Q: What does r2SCAN+rVV10 give for a slab model of the tetragonal HfO2 (101) surface (P42/nmc, free-standing, 6 cation layers) (indexed on a 3.6 × 3.6 × 5.2 Å cell, bare, doped with 1 Si for Hf per 45 Å² cell, dopants in the outermost cation layer) (remark: not checked against measurements; the doped film is only metastable)?
A: The solution energy (taking up α-cristobalite and giving off monoclinic HfO2) is 0.689 eV per Si and the change on doping in the vacuum-level step (face near the dopants minus far face) is 0.13 eV.

Q: What does r2SCAN on r2SCAN+rVV10 geometries give for a free-standing (100) slab of polar orthorhombic (Pca21) ZrO2 with 6 cation layers (polar axis c, 1×2 cell, bare, doped with 1 Si for Zr per 51 Å² cell, dopants in the middle layers) (remark: not checked against measurements; includes the doped film's leaving its phase)?
A: The solution energy (taking up α-cristobalite and giving off monoclinic ZrO2) is 0.263 eV per Si and the magnitude of the change on doping in the vacuum-level step is 0.03 eV.